First-principles data

With optB88-vdW//rev-vdW-DF2, we obtain for AlCl₃ on Al/Ir-terminated IrAl(110) in the presence of preadsorbed CH₂CHCH₂ (2.9 × 10¹⁴ cm⁻²) (1.02 nm² cell) (remark: the same calculation in rev-vdW-DF2 missed its lab check on clean surfaces) an adsorption energy, with more negative values meaning stronger binding of -2.52 eV and a ΔΔE_ads vs. clean surface (positive = weaker binding) of -0.44 eV.

Calculations on chlorine incorporated on the phosphorus sublattice in c-BP (charge +2) with r²SCAN + T-matrix (remark: not checked against measurements) yield a lowest resonant phonon-scattering frequency, sharp or broad, from the scattering phase shifts of 4.1 THz.

With r²SCAN with semicore states, we obtain for an In atom (bonded to 5 O at 2.08 to 2.28 Å) in a-InGaZnO (In:Ga:Zn = 5:1:3) (defect-free, quenched sample 5) (remark: such values missed their lab check, which had only other elements; a learned potential made the glass; the sign means little, as η is near 1) a quadrupole coupling constant C_Q of ¹¹⁵In of 144 MHz.

Calculations on an O atom (bonded to 2 In and 1 Zn; 2.38 Å from the defect) at an O vacancy with one H 3.5 Å away (charge -1; as H on metal; the missing O was bonded to 3 In and 1 Zn; the metals nearest to the vacant site are In at 1.9 Å, In at 2.2 Å, In at 2.2 Å, In at 2.4 Å and Zn at 2.9 Å) in amorphous In-Ga-Zn oxide (In:Ga:Zn = 4:2:3) with r2SCAN (remark: not checked against measurements; a learned potential made the glass; it may ionize in a larger cell; metals trap two of the electrons, and in HSE06 such forms are almost never as stable as charge +1; without the cell's charged background, about 0.2 eV higher per unit of positive charge; with the core hole its sign may differ) yield an initial-state contribution to the O 1s binding energy shift from the average over O atoms in the defect-free film of -0.14 eV and a change in the atom's initial-state O 1s binding energy on introducing the defect of 0.41 eV.

Calculations on a carbon–silicon defect pair (C<sub>As</sub>–Si<sub>B</sub>) in cubic BAs (charge 0, C3v symmetry, atom: the defect's Si, with 1 C, 3 As and 3 B as neighbours) with r2SCAN yield a largest principal self-force constant with all other atoms frozen of 21.3 eV/Å², a self-force constant along the middle principal axis with the rest of the lattice frozen of 17.7 eV/Å² and a lowest eigenvalue of the single-atom Hessian (all other atoms frozen) of 17.7 eV/Å².

With r²SCAN+rVV10, we obtain for the reaction BCl* → B* + Cl* (decomposition of an adsorbed fragment; the group's Cl moves to a surface Ge atom that is bonded to its site) bridging neighbouring atoms of two dimers in one row (Si and Si) on otherwise clean 2×1 surface of fully strained Si<sub>0.5</sub>Ge<sub>0.5</sub>(001) on Si, in-plane strain −2.0% (2.36 nm² cell) (remark: one random arrangement of the alloy; the reference surface relaxed to a lower form) a d(Cl–Ge) at the TS (bond formed) of 2.41 angstrom, a R(B-Cl) in the transition-state geometry, bond broken of 2.32 angstrom and a lower bound on ν‡ (imaginary mode, absolute value) of 253 1/cm.

Calculations on La on Zr's site (2.7 Å into the orthorhombic Hf0.5Zr0.5O2 from the electrode's outer plane that the polarization points towards; nearest its centre are La at 0.0 Å, O at 2.3 Å and O at 2.4 Å) in a stack of orthorhombic-phase Hf<sub>0.5</sub>Zr<sub>0.5</sub>O<sub>2</sub> layer contacted on both sides by W(001), with oxygen added at 6.0 atoms nm⁻² with PBEsol on r²SCAN geometries (remark: atoms' shifts narrowly missed their lab check; one small model of the interface; the stack has a lower, rebuilt form; includes a wider rearrangement of the stack) yield a defect-induced initial-state Hf 4f CLS of a single atom at 3.7 Å from the centre of the defect of 0.32 eV and a defect-induced initial-state O 1s CLS of a single atom at 3.8 Å from the centre of the defect of -0.01 eV.

With transition-state theory on r²SCAN+rVV10, we obtain for the reaction O-H* + W(NtBu)2(NMe2)2 → O-W(NtBu)2(NMe2)* + HNMe2 (first ligand exchange) on amorphous InGaZnO<sub>4</sub> surface with 6.9 OH groups per square nanometer (1.16 nm² cell) (remark: this method missed its lab check on barriers; crowded by its periodic images; one patch of a glass that a learned potential made) a log10 of the first-order rate constant in s⁻¹ for barrier crossing from the adsorbed state at 100 °C of 9.3, a log10 of the first-order rate constant in s⁻¹ for barrier crossing from the adsorbed state at 200 °C of 9.8, a log10 of the first-order rate constant in s⁻¹ for barrier crossing from the adsorbed state at 300 °C of 10.1 and a log10 of the first-order rate constant in s⁻¹ for barrier crossing from the adsorbed state at 400 °C of 10.3.

Calculations on the reaction Ru(PhEt)(chd)* → Ru(chd)* + PhEt* on Ru(0001) precovered with 3.8 NH per nm² (1.59 nm² cell, PhEt: ethylbenzene, chd: 1,3-cyclohexadiene) with harmonic transition-state theory on r²SCAN+rVV10//rev-vdW-DF2 (remark: the same calculation in rev-vdW-DF2 missed its lab check on clean surfaces' barriers; any barrier to entering the layer is left out; may be too fast, as any rise to the separated fragments isn't counted) yield a log10 γ (reaction probability per gas-phase collision with the surface, no blocking by the layer, 300 °C) of -0.3.

With LAK on r²SCAN geometries, we obtain for an O atom (bonded to 2 In, 1 Ga and 1 Zn; 3.53 Å from the defect) at an O vacancy with one H 6.8 Å away (charge +1; as H on metal; the missing O was bonded to 2 In, 1 Ga and 1 Zn; the metals nearest to the vacant site are Zn at 1.9 Å, In at 1.9 Å, Ga at 2.3 Å, In at 2.5 Å and In at 3.4 Å) in a-InGaZnO (In:Ga:Zn = 3:2:1) (remark: such values missed their lab check; a learned potential made the glass; includes a lasting rearrangement of the glass) a ¹⁷O quadrupolar coupling constant C_Q of 2.01 MHz.

With r2SCAN, we obtain for an O vacancy with added NH near the interface of monoclinic HfO2(001) on amorphous SiO2 (0.7 Å into the monoclinic HfO2 from interface 1) (remark: one site in one model; a metastable level in HSE06; the passivant doesn't stay bonded at the defect; the same calculation in HSE06 missed its lab check) a (-1/-2) charge transition level above the VBM of monoclinic HfO<sub>2</sub> of 3.82 eV.

With r²SCAN+rVV10//rev-vdW-DF2, we obtain for the decomposition of surface-bound CH<sub>2</sub> to surface-bound CH and H on Si-terminated IrSi(011) (b < a < c) bearing an Si precoverage of 7.6 per nm² (1.57 nm² cell) (remark: not checked against measurements) a ΔE<sub>rxn</sub> (species adsorbed separately) of -0.60 eV.

With RPBE+D4, we obtain for Al at the coincidence interface of Ir(111) with two sheets of graphene (one solute atom per 0.83 nm², matched at 13:16 surface cells, rotated by 13.9°, graphene strained by -0.5% and -0.5%) (remark: not checked against measurements; an idealized interface, with no sites tried inside the graphene) an E<sub>seg</sub> at the most favorable segregation site, relative to a substitutional site in bulk Ir (negative if bound) of -0.48 eV.

With r²SCAN+rVV10//rev-vdW-DF2, we obtain for the reaction Ru(Me-amd)2(CO)2* → Ru(CH3NC(CH3)NCH2)(Me-amd)(CO)2* + H* on Al/Ru-terminated RuAl(110) (Me-amd: N,N'-dimethylacetamidinate) (remark: this method puts whole depositions too far uphill; the slab's lower magnetic state isn't used) a ΔE<sub>rxn</sub> (species adsorbed separately) of -0.97 eV.

With optB88-vdW//rev-vdW-DF2, we obtain for loss of cyclopentadienyl from Al(CH<sub>3</sub>CH(CH<sub>2</sub>)CH<sub>3</sub>)2(Cp)* to give Al(CH<sub>3</sub>CH(CH<sub>2</sub>)CH<sub>3</sub>)2* and (Cp)* on the Al termination of NiAl(100) (remark: the same calculation in rev-vdW-DF2 missed its lab check; the barrier may be far too high, as the path may not begin at the reactant's lowest pose; the path may not begin at the reactant's pose) an apparent activation barrier, referenced to the gas-phase reactant of -1.75 eV.

With r²SCAN+rVV10, we obtain for a rearranged form of α-cristobalite SiO2(101) with NH2, after adsorbing 4.9 HF per nm² (1.63 nm² cell) (remark: the surface is metastable, as it has a lower form) a mean net atomic charge (Bader) of added H with 1 N neighbours of 0.43 e and a ⟨d(H–N)⟩ for added H bonded to 1 N of 1.028 angstrom.

Calculations on indium incorporated on the vanadium sublattice in AlV<sub>2</sub>C in #194 with optB86b-vdW on r²SCAN geometries (remark: not checked against measurements) yield an In impurity formation energy, referenced to bulk In and bulk V of 3.99 eV.

Calculations on the reaction Ga(C2H5)2* → GaH(C2H5)* + C2H4(g) (β-hydride elimination; the group's β H atom goes to the Ga atom that bore the alkyl) at the two atoms of one dimer (Ge-Ga(C2H5)2 and Ge-H) on H-terminated Ge(001)-(2×1) except at the reaction site (2.56 nm² cell) with ωB97M-V//r²SCAN+rVV10 with a CCSD(T) cluster correction (remark: not checked against measurements) yield an energy change of reaction, final state = separated products of 1.46 eV, an E<sub>rxn</sub>, adsorbed final state, no desorption of 0.88 eV and an energy needed to release the adsorbed product into the gas phase of 0.59 eV.

Calculations on an O atom (bonded to 3 In at 2.10 to 2.18 Å) in amorphous In-Ga-Zn oxide (In:Ga:Zn = 10:1:1) (defect-free, quenched sample 6) with LAK on r²SCAN geometries (remark: such values missed their lab check; a learned potential made the glass) yield a ¹⁷O quadrupolar coupling constant C_Q of 2.26 MHz.

Calculations on a surface O atom (bonded to 2 Ti, and to In of the adsorbate; level with the adsorbate-free surface's top heavy atom) beside intact adsorbed InMe3 on clean (101) face of TiO<sub>2</sub> in the anatase structure (coverage 0.86 per nm²) with r²SCAN+rVV10 yield an O-Ti bond length (min) of 1.86 angstrom, a longest O-Ti bond distance of 1.90 angstrom and a surface–adsorbate O–In bond length of 2.35 angstrom.

Calculations on a surface Ga atom (bonded to 3 As, and to S of the adsorbate; 0.4 Å below the adsorbate-free surface's top heavy atom) beside intact adsorbed H2S on clean GaAs(110) (coverage 0.74 per nm²) with HSE06 ΔSCF on r²SCAN+rVV10 geometries (remark: its lab check passed, but had no case like this; its calibration, in a metal, may not carry over) yield a Ga 2p3/2 BE (vs. E<sub>vac</sub> of the adsorbate-free surface, one-point calibration to experiment) of 1121.97 eV.

Calculations on a beryllium–lithium defect pair (Be<sub>Ga</sub>–Li<sub>i</sub>) in β-Ga<sub>2</sub>O<sub>3</sub> (charge +1, spin 1/2, on the Ga site with 4 O at a mean 1.84 Å, about Cs symmetry, nucleus: Ga with 4 O at 1.82 to 1.89 Å, 4.25 Å from the atom with the most spin, mean of 2 alike) with HSE06 (remark: the isotropic part lacks core polarization) yield a principal value of A(⁶⁹Ga) closest to zero of -4.07 MHz, a ⁶⁹Ga principal hyperfine coupling constant (second largest in magnitude) of -6.95 MHz and a ⁶⁹Ga A-tensor eigenvalue of largest magnitude of -7.42 MHz.

Calculations on O on C's site next to Sn on C's site in C in Fd-3m (charge +1, spin 1/2, about Cs symmetry, nucleus: C with 3 C at 1.49 to 1.51 Å, with the most spin) with r²SCAN on HSE06 geometries yield an integrated spin magnetization in the atom's Voronoi volume of 0.630 electrons.

With CCSD(T)//ωB97X-D3(BJ), we obtain for gas-phase ligand exchange between RhH<sub>2</sub>F<sub>4</sub> and BH<sub>3</sub> to form RhH<sub>3</sub>F<sub>3</sub> and BH<sub>2</sub>F (remark: not checked against measurements; a species has a lower, rearranged form; a species is a high-lying quartet, not what would really form) a 298 K reaction enthalpy of -295.6 kJ/mol.